Simulation summary

CrMoPt6 (P-6m2); r2SCAN meta-GGA; volume 15.1 Å³ per atom
BaMg2Si2O7 (C2/c), uniaxial [100] strain of +2%; r2SCAN meta-GGA (remark: without LO-TO splitting); top optical phonon 1040 cm⁻¹